Calculated properties

RPBE on rescaled r2SCAN geometries gives an unsupported 3.13-nm-thick nanosheet with (100) faces, made of RuAl (space group Pm-3m) (thickness 21 atomic layers, two Al-terminated surfaces, T = 300 K, I ∥ [010]) (remark: not checked against measurements) a ballistic conductance per unit width of 43.9 G₀/nm, an area-normalized ballistic conductance of 1.07 ×10¹⁵ S/m², a Sharvin conductance per unit area relative to the bulk value of 0.865 and a conductivity normalised by its bulk value at the same constant τ of 0.833.
r2SCAN predicts that an unsupported 1.24-nm-thick nanosheet with (100) faces, made of Au (space group Fm-3m) (6-atomic-layer film with current flowing along [011] at 300 K) (remark: not checked against measurements) has a width-normalised ballistic conductance for a chemical potential shift of -0.2 eV of 13.3 G₀/nm, a width-normalised ballistic conductance for a chemical potential shift of -0.1 eV of 13.3 G₀/nm, a width-normalised ballistic conductance for a chemical potential shift of +0.1 eV of 13.7 G₀/nm and a width-normalised ballistic conductance for a chemical potential shift of +0.2 eV of 13.9 G₀/nm.